First-principles data

Formula	Case	Theory	E_surf [J/m^2]
Heusler LiNi2Sn(331) surface	NM calculation	r2SCAN	1.19